Calculated properties

orthorhombic NaO3 (space group Imm2), (010) facet, 13.5 Å slab
functional: PBEsol
electronic density of states near the Fermi level (within about 0.2 eV): 0.366 states/eV per atom

monoclinic In4Al4P7As (space group Pm)
functional: HSE06
theoretical largest energy gap near the Fermi level: 1.905 eV
theoretical highest occupied to lowest unoccupied eigenvalue gap: 1.905 eV

rhombohedral Zn2In3AlO8 (space group R-3m), neutral oxygen vacancy (V_O) (next to 3 In and 1 Zn), 28-atom supercell, elemental reference states
functional: r2SCAN+D4
formation energy E_f: 4.5 eV

trigonal Ba2MgF6 (space group P-3m1), (10-10) facet, 19.9 Å slab
functional: HSE12+SOC
ionization potential: 7.7 eV

Cu3AsSe4 (space group Pmn21), (110) surface, 10.1 Å film
functional: HSE06
theoretical bandgap energy: 0.0 eV
expt.: bulk Cu3AsSe4 (I-42m): band gap = 0.88 eV (298 K)

monoclinic Sc3TeSe (space group P21/m), (010) facet, 5.8 Å slab
functional: r2SCAN
remark: doubtful: the cell's symmetry or starting geometry may have kept it from a lower structure
electronic density of states near the Fermi level (within about 0.2 eV): 1.232 states/eV per atom

HfPtSe3Te (space group Cm), sheet, 2 layers
functional: r2SCAN
remark: doubtful
electron affinity (EA): 4.7 eV

monoclinic Ga5Al2As4Sb3 (space group Cm), sulfur on the arsenic site (S_As) (site 4 of 4), 1/12 substitution
functional: PBEsol
remark: doubtful
ΔE_sub: -0.1 eV

tetragonal Pd2AuZn (space group P4/mmm), neutral antisite gold on the zinc sublattice (Au_Zn), 32-atom supercell, elemental reference states
functional: r2SCAN+SOC
remark: doubtful: it includes the strain energy of another functional's geometry
formation energy E_f: 1.2 eV

rhombohedral Mg4YCu2 (space group R-3m), neutral yttrium vacancy (V_Y), 28-atom supercell, elemental reference states
functional: r2SCAN
remark: doubtful
formation energy E_f: 1.9 eV

monoclinic Mg2PdAu8 (space group C2/m), (110) facet, 7.8 Å slab
functional: PBEsol
surface energy γ: 1.4 J/m2

tetragonal Ba4PBiO (space group I4mm), (100) facet, 7.7 Å slab
functional: HSE06
remark: doubtful
work function: 2.6 eV

orthorhombic Pt3Ni3Ge4 (space group Amm2)
functional: PBEsol
electronic density of states near the Fermi level (within about 0.4 eV): 0.404 states/eV per atom

CrMnIrSi, slab model of the (110) surface, around 8 angstroms thick, outermost chromium swapped out for niobium
functional: PBEsol
remark: doubtful
total magnetic moment per atom: 0.5 μ_B/atom

Nd2Cu2Cd (space group Cmmm)
functional: PBEsol+U
total magnetic moment per atom: 1.4 μ_B/atom

orthorhombic Hf3Rh2CuGaAl2 (space group Amm2), (010) facet, 18.5 Å slab
functional: HISS
remark: doubtful: it includes the strain energy of another functional's geometry
surface energy γ: 2.4 J/m2